DFT results

Mg_Ni at the (011) twin boundary of MnP-type NiSi, Ni substitutional site, 3.1 Å off the boundary plane, 1 solute/0.66 nm² by r2SCAN (remark: not checked against measurements) => segregation energy from a substitutional site in bulk NiSi (negative if bound) 0.00 eV
carbon substituted on an Si site at the coincidence interface of Pnma NiSi(010) with bilayer graphene, substituting for Si 2.4 Å from the interface plane, one solute atom per 1.13 nm², matched at 4:21 surface cells, rotated by 12.6°, graphene strained by 2.4% and 1% by r2SCAN+rVV10 (remark: not checked against measurements; an idealized interface, with no sites tried inside the graphene; a lower, rearranged form isn't counted; the solute relaxes over 1 Å off that site) => segregation energy from a substitutional site in bulk NiSi (negative if bound) -1.26 eV
C-for-Si substitution at the coincidence interface of Ta-terminated TaN(0001) (WC structure type) on Pnma NiSi(010), most open Si site substituted (one solute per 1.42 nm²), 5:19 commensurate cells, misorientation 7.4°, TaN strains 3.5% and -3% by r2SCAN (remark: not checked against measurements; an idealized interface, with no sites tried inside the TaN) => segregation energy from a substitutional site in bulk NiSi (negative if bound) -1.41 eV